First-principles data

Crystal, Space group, Theory, Formation energy [eV/atom]
AsOSe2Y, P21/m, r2SCAN, -1.77